{"formula": "monoclinic Ca11CuCo8Ge12O48", "sg": "C2", "xc": "r2SCAN+U", "formation energy [eV/atom]": -2.19}
{"formula": "KNb2AsS2", "sg": "P-6m2", "xc": "r2SCAN+rVV10", "formation energy [eV/atom]": -1.21}
{"formula": "Sr2CoRuO6", "sg": "C2/m", "xc": "r2SCAN", "formation energy [eV/atom]": -2.08}
{"formula": "orthorhombic La4Nb6O19", "sg": "I222", "xc": "r2SCAN", "formation energy [eV/atom]": -3.20}